Computed values

* phi-AgIn<sub>2</sub> [I4/mcm, no. 140], Hf replacing Ag, 1 in 8: r²SCAN avg. dopant–NN distance (10 neighbors) 2.992 Å, atomic volume change ΔΩ/Ω<sub>0</sub> 1.438 %
* orthorhombic PtSi [Pnma, no. 62], Ag replacing Pt, 1 in 16: r²SCAN avg. dopant–NN distance (10 neighbors) 2.711 Å, atomic volume change ΔΩ/Ω<sub>0</sub> 0.714 %